Calculated properties

Task: estimate the DFT (r2SCAN) result for RuCaBa2O6 [Fm-3m] (remark: not the ground state).
Answer: volume 14.5 Å³ per atom

Q: What does DFT (r2SCAN) give for BiLa4As2Te [P2/m]?
A: The volume is 32.5 Å³ per atom.